We ran PBEsol on cubic LiInCo4Se8 (#216) and found that its minimum optical phonon frequency ω_min at the Γ point (imaginary modes negative) is 93.54 cm^-1.